Simulation summary

formula	symmetry	system	functional	remark	result
rhombohedral BiCsF6	No. 148	electron self-trapping	DFT (r2SCAN)	-	self-trapping energy EST 1.08 eV; energy level below the conduction band minimum 2.42 eV; structural distortion energy ΔE_dist 1.34 eV
spinel ZnY2Se4	-	electron self-trapping	r2SCAN+rVV10	no self-trapped carrier was found	self-trapping energy EST 0.00 eV
rhombohedral TaBa3NaO6	No. 167	self-localized hole	DFT (r2SCAN)	-	self-trapping energy EST 0.68 eV; level energy relative to the VBM (E − E_VBM) 1.92 eV; structural distortion energy ΔE_dist 1.24 eV
cubic WSnCu6S8	No. 216	self-localized hole	DFT (r2SCAN)	no self-trapped carrier was found	self-trapping energy EST 0.00 eV